Computed values

According to r2SCAN meta-GGA, orthorhombic FeAlGa (space group Fdd2, orthorhombic) has a formation energy per atom of -0.07 eV/atom.
At the r2SCAN+rVV10 level, Pb2CdSSe2 (space group P-3m1) shows a formation energy per atom of -0.69 eV/atom.
At the AM05 level, orthorhombic InGa2As3 (space group C222, orthorhombic) (remark: doubtful: it includes the strain energy of another functional's geometry) shows a formation energy per atom of -0.27 eV/atom.
According to HSE06 hybrid DFT, orthorhombic Li2GeSe3 (space group Imm2, orthorhombic) has a formation energy per atom of -0.87 eV/atom.
According to r2SCAN meta-GGA, monoclinic SrZnSeO5 (space group C2/c, monoclinic) has a formation energy per atom of -1.56 eV/atom.
According to RPA@r2SCAN, Li2GaBS4 (space group I-4) has a formation energy per atom of -1.15 eV/atom.
According to r2SCAN meta-GGA, trigonal CdLaPt2Al2 (space group P-3m1, trigonal) has a formation energy per atom of -0.93 eV/atom.
At the r2SCAN meta-GGA level, rhombohedral BeCd4S4Se (space group R3m, rhombohedral) shows a formation energy per atom of -0.78 eV/atom.
At the optB88-vdW level, Rb2NaInBr4 (space group P2/m) shows a formation energy per atom of -1.73 eV/atom.
At the optPBE-vdW level, cubic NbAgNi4 (space group F-43m, cubic) shows a formation energy per atom of -0.15 eV/atom.
According to r2SCAN meta-GGA, tetragonal FePt2Pd (space group P4/mmm, tetragonal) (remark: not the ground state) has a formation energy per atom of -0.26 eV/atom.
According to HSE06 hybrid DFT, trigonal MgYIr2In2 (space group P-3m1, trigonal) has a formation energy per atom of -0.50 eV/atom.
According to DFT-LDA, hexagonal HfZr2VN4 (space group P-6m2, hexagonal) (remark: doubtful: it includes the strain energy of another functional's geometry) has a formation energy per atom of -2.10 eV/atom.
At the r2SCAN+D3(BJ) level, LiSeO3F (space group C2/m) shows a formation energy per atom of -1.39 eV/atom.
According to rSCAN, cubic SrCaAuP (space group F-43m, cubic) has a formation energy per atom of -1.01 eV/atom.
At the AM05 level, orthorhombic La4NiIn3 (space group Pmm2, orthorhombic) (remark: doubtful: it includes the strain energy of another functional's geometry) shows a formation energy per atom of -0.36 eV/atom.
According to PET-MAD-S 1.6 (machine-learned potential), monoclinic ordered Sc2Se2.5S0.5 (space group Pm, monoclinic) has a formation energy per atom of -1.99 eV/atom.
At the HSE06 hybrid DFT level, trigonal CoPdSn2 (space group P-3m1, trigonal) shows a formation energy per atom of -0.17 eV/atom.
According to DFT (PBEsol), rhombohedral FePtO3 (space group R-3, rhombohedral) (remark: not the ground state) has a formation energy per atom of -0.73 eV/atom.
At the RPA@r2SCAN level, trigonal CdP2 (space group P-3m1, trigonal) shows a formation energy per atom of 0.10 eV/atom.
At the r2SCAN+rVV10 level, Al5NAs4 (space group Imm2) shows a formation energy per atom of -0.64 eV/atom.
At the HSE06 hybrid DFT level, monoclinic Sr2CaIn3Bi6 (space group C2/m, monoclinic) shows a formation energy per atom of -0.45 eV/atom.
According to r2SCAN meta-GGA, triclinic CsK3GaI5 (space group P1, triclinic) has a formation energy per atom of -1.54 eV/atom.
According to HSE06 hybrid DFT, CoPdPt2Ni4Ge2Si2 (space group I4mm) has a formation energy per atom of -0.51 eV/atom.